Task: estimate the HSE06 result for a phosphorus atom occupying an oxygen lattice site (P_O) (next to 2 Zr) in K2NiF4-type Ba2O4Zr (1-in-20 replacement).
Answer: net spin magnetization integrated over the cell 1 μ_B and maximum atom-resolved spin moment 0.476 μ_B

Task: estimate the HSE06 result for a (110) slab of CuIn2Pd3 in P4/mmm (thickness t = 9.2 Å) (remark: doubtful: it includes the strain energy of another functional's geometry).
Answer: surface energy per unit area 0.95 J/m2

Task: estimate the r²SCAN result for a neutral chlorine vacancy defect (Vac_Cl) (12-fold site) in europous chloride in Pnma (24-atom supercell).
Answer: net spin magnetization integrated over the cell 57 μ_B and maximum atom-resolved spin moment 6.648 μ_B

Task: estimate the PBEsol result for a neutral oxygen vacancy defect (Vac_O) (site 5 of 10) in HfO5W in Pm (28-atom supercell) (remark: doubtful: the moment doesn't fit the electron count, so bands are partly filled on this k-mesh).
Answer: net spin magnetization integrated over the cell 1.486 μ_B and maximum atom-resolved spin moment 0.623 μ_B

Task: estimate the r2SCAN+D3(BJ) result for a two-dimensional crystal of Cl2PtS2 in C2/m (number of layers: 1).
Answer: electron affinity 6.18 eV

Task: estimate the HSE06 result for a (10-10) slab of N3Y2Zr in P-3m1 (thickness t = 11.6 Å).
Answer: density of states within about 0.2 eV of the Fermi energy 0.176 states/eV per atom

Task: estimate the r²SCAN result for the (110) surface of Sc2SbTe in P4/mmm (14.5 Å film).
Answer: mean NN distance 2.885 angstrom, extent of the slab's atomic coordinates along the surface normal 12.23 angstrom and closest atom–atom distance 2.792 angstrom

Task: estimate the PBEsol result for CrKLiO4 in I-4.
Answer: ΔHf -2.04 eV per atom

Q: What does r2SCAN+SOC give for a neutral calcium interstitial (Ca_i) in B2CaPt6 in P-31m (27-atom supercell)?
A: The density of states within about 0.4 eV of the Fermi energy is 0.290 states/eV per atom.

Q: What does MACE-MPA-0+D3(BJ) (machine-learned potential) give for a (001) slab of rutile hafnium(IV) oxide in P42/mnm (thickness t = 8.0 Å)?
A: The surface energy per unit area is 2.36 J/m2.

Q: What does r²SCAN give for a neutral tin antisite on the iridium site (Sn_Ir) (site 2 of 3) in Ca2Ga3Ir4Sn in P-4m2 (30-atom supercell)?
A: The average outward breathing displacement of the defect's nearest neighbours is 0.193 angstrom and the maximum host-atom displacement is 0.200 angstrom.

Q: What does HSE06 give for a (11-20) slab of KLuO2 in R-3m (thickness t = 6.7 Å)?
A: The electron affinity is 1.13 eV.

Q: What does HSE06 give for RuTi3Zn2 in P4/mmm?
A: The calculated band gap Eg is 0.00 eV.

Q: What does MACE-MPA-0 (machine-learned potential) give for Cd2HgTe3 in Imm2?
A: The ΔHf is -0.39 eV per atom.

Q: What does LDA give for TaWMo4RuIr in Pmm2?
A: The ΔHf is -0.08 eV per atom.

Task: estimate the BEEF-vdW result for a chromium atom occupying an iron lattice site (Cr_Fe) (site 2 of 2) in Al4Fe3Mn in P4/mmm (1-in-12 replacement) (remark: doubtful: it includes the strain energy of another functional's geometry).
Answer: substitution energy 0.51 eV

Task: estimate the PBEsol+SOC result for a (0001) slab of Al3Cr in P63/mmc (thickness t = 6.8 Å).
Answer: total magnetic moment per atom 0.44 Bohr magnetons per atom

Q: What does mBEEF give for a (100) slab of BFeY in P4/nmm (thickness t = 3.5 Å) (remark: doubtful: it includes the strain energy of another functional's geometry)?
A: The surface energy per unit area is 2.01 J/m2.

Task: estimate the LDA result for a (001) slab of PPdSc in Pnma (thickness t = 7.4 Å).
Answer: E_vac − EF 3.02 eV

Q: What does HSE06 give for a niobium atom occupying a silicon lattice site (Nb_Si) in Heusler Co2MnSi (1-in-8 replacement)?
A: The density of states within about 0.4 eV of the Fermi energy is 0.328 states/eV per atom, the spin polarisation near the Fermi level is 4.87 %, the net spin magnetization integrated over the cell is 41.26 μ_B and the maximum atom-resolved spin moment is 3.549 μ_B.

Q: What does PBEsol+DMFT give for a (110) slab of Al3CoIrRh in P4mm (thickness t = 8.3 Å)?
A: The largest screened d-shell local moment in the paramagnetic phase is 0.387 μ_B, the largest instantaneous d-shell magnetic moment is 1.427 μ_B and the m*/m_band is 1.360.

Q: What does PET-OMat-S (machine-learned potential) give for a (11-20) slab of B2GeNb4Sn in P-6m2 (thickness t = 4.9 Å)?
A: The surface energy per unit area is 2.26 J/m2.

Task: estimate the HSE06 result for a neutral fluorine vacancy defect (Vac_F) in AlBaFGe in P4/nmm (32-atom supercell).
Answer: calculated HOMO-LUMO gap 0.000 eV

Q: What does r2SCAN+D3(BJ) give for a two-dimensional crystal of NbTe8Zr3 in R-3m (2 layers thick)?
A: The mean NN distance is 2.858 angstrom, the vertical height h between the lowest and highest atoms is 10.67 angstrom and the average spacing between adjacent layers is 7.021 angstrom.